Simulation summary

gaseous O3, name: ozone by PBE0-D3(BJ)//ωB97X-D3(BJ) (remark: not checked against measurements; DFT may falsely share the charge between the ion's pieces) -> adiabatic ionization energy (the cation is much stretched) 12.08 eV
a-InGaZnO4 model prepared by cooling at 270 K/ps, O atom (neighbours Ga at 1.83 Å (which has 4 O), Ga at 1.86 Å (3 O), Zn at 1.97 Å (4 O); 3.02 Å from the defect) at an O vacancy (charge 0; the missing O was bonded to 1 In, 1 Ga and 1 Zn; nearest metals Zn at 1.3 Å, Ga at 2.0 Å, In at 2.4 Å, Ga at 3.2 Å and Ga at 3.5 Å) by r2SCAN with half a core hole (remark: such values missed their lab check; a learned potential made the glass) -> O K-edge NEXAFS onset shift referenced to the same atom without the defect -0.81 eV, centre-of-gravity shift of the O K-edge absorption spectrum with respect to the same atom in the defect-free cell 0.03 eV
the aqueous cleavage of the Ga-O bond of Ga(OH)F(H2O)-OGa(OH)2(H2O) (a cluster model of Ga2O3) by F⁻, 3 further explicit waters, etchant at 1 mol/L, a path on which the metal first binds the new group by ωB97M-V/SMD//B3LYP-D4 (remark: this method missed its lab check; the metal has fewer neighbors than in many solids, so may react far more easily than its film; the metal may hold too few waters; ωB97M-V's barriers on metals are below measured ones; forms with a further bridge, which can be much lower, were left out) -> Δ‡G at 25 °C (greatest increase from the reactants or any preceding local minimum) 27.1 kJ/mol, log10 of the pseudo-first-order Eyring rate constant per bond in s⁻¹ at 25 °C and 1 mol/L etchant 8.0
O atom in an interstitial site at the Σ11 (113) symmetric tilt grain boundary with tilt axis [1-10] in fluorite NiSi2, A = 0.72 nm² per solute by RPBE (remark: not checked against measurements) -> ΔW_sep per solute atom (Rice-Wang), as-cleaved solute site, negative for embrittlement -0.59 eV
gas-phase dissociative ionization e⁻ + AlMe2(AsH3) → AlMe(AsH3) + CH3⁺ + 2 e⁻ by r2SCAN-D4//ωB97X-D3(BJ) (remark: not checked against measurements) -> thermochemical threshold at 0 K 12.42 eV
bare monoclinic HfO2(-111), surface O atom (bonded to Hf, and to W of the adsorbate; 0.6 Å above the adsorbate-free surface's top heavy atom) beside reacted WF6 (split into F5W (on Hf and O) and F (on Hf)), coverage 0.76 per nm² by r2SCAN ΔSCF on r2SCAN+rVV10 geometries (remark: its lab check passed, but had no case like this; other products may be lower) -> binding energy E_b of the oxygen 1s level with respect to the vacuum level of the surface without adsorbates (calibrated to one measured line) 536.02 eV, O 1s chemical shift referenced to the substrate's own O 1s line 0.54 eV, initial-state contribution to the substrate-referenced oxygen 1s binding-energy shift 0.45 eV, final-state relaxation term in BE(O 1s) − BE(substrate O 1s) 0.09 eV
Co vacancy on Si-terminated fluorite CoSi2(111), lowest-energy termination, no surface reconstruction by RPBE (remark: the same calculation in r2SCAN missed its lab check on pure metals' adatoms; the saddle point is unconfirmed; this ideal face wouldn't be stable in equilibrium) -> diffusion barrier E_m 1.20 eV
clean platinum (111) surface, RuO4 adsorbed, 1.07 nm² supercell by r2SCAN+rVV10 (remark: a structure isn't fully relaxed) -> nearest-neighbour distance from the molecule's O to surface Pt 2.02 Å, adsorption-induced elongation of the molecule's longest-stretched Ru-O bond 6 %, net molecular charge in the adsorbed state (Bader partitioning) -0.80 e